- MgZr3C (Cmcm): r²SCAN ε2^inter(0.5 eV) 33, ε2^inter(0.75 eV) 37, ε2^inter(1 eV) 29, ε2^inter(1.25 eV) 24, ε2^inter(1.5 eV) 23, ε2^inter(2 eV) 13